- CF$_4$ adsorbate on the (101) surface of α-cristobalite SiO$_2$ bearing 2.4 Me3SiO– and 2.4 OH groups per nm², intact molecule, surface coverage 0.61 nm^-2: rev-vdW-DF2//r2SCAN+rVV10 (remark: not checked against measurements; one of several forms of this termination) adsorption energy (negative if bound) -0.20 eV
- SiH(NMe2)3 adsorbed on Si(100)-(2×1), with one H on each dimer atom, intact molecule, surface coverage 0.85 nm^-2: ωB97M-V//r2SCAN+rVV10 (remark: not checked against measurements) adsorption energy (negative if bound) -0.71 eV